Calculated properties

compound; space group; theory; remark; bulk modulus [GPa]
Al4PtRu3; No. 47; PET-OMat-S (machine-learned potential); -; 194
F6SrW; No. 149; DFT (PBEsol); -; 28
MnAsS4; C2/m; DFT (LDA); -; 48
AsSTe; No. 12; PET-OMAD-S (machine-learned potential); doubtful: it relaxed to a cell whose proportions differ from the given one's by over 8%; 25
RuNiGaAl; Pmmm; PET-OMat-S (machine-learned potential); -; 178
ZrPtSSe3; Pm; GFN1-xTB (tight binding); doubtful: it relaxed to a cell whose proportions differ from the given one's by over 8%; 52
MgS3Zn2; No. 164; DFT (PBEsol); -; 92
HfScZn4; No. 123; PET-MAD-S 1.6 (machine-learned potential); -; 87
Hf2PZr2; No. 164; hybrid DFT (HSE06); -; 108
Al2SSeTe; No. 9; MACE-MPA-0 (machine-learned potential); -; 30
Al3As4B2Sb; No. 160; PET-MAD-S 1.6 (machine-learned potential); -; 78
Al3As5In3Sb; No. 8; PET-OMAD-S (machine-learned potential); -; 57
SnInPSe; P3m1; rev-vdW-DF2; -; 31
Ir2ZnSi; P4/mmm; SevenNet-0 (machine-learned potential); -; 286
Ba2O9Sn2SrTi; No. 164; hybrid DFT (HSE06); -; 170
CuSnY; No. 129; PET-OMat-S (machine-learned potential); -; 74
RbMgBi; P4/nmm; DFT (PBEsol); -; 20
Cd3Hg3S4Se2; No. 156; DFT (PBEsol); -; 57
KLiCdTe2; I-4m2; DFT (PBEsol); -; 21
Ti6PtSn; Pm-3; DFT (PBEsol); -; 145
InLaSrZn3; No. 156; hybrid DFT (HSE06); -; 41
HfGeS2; R-3m; DFT (PBEsol); -; 61
RbCuAg2TeSe; Cm; MACE-MPA-0 (machine-learned potential); -; 12
S6Sn2Ti; No. 12; rVV10; -; 36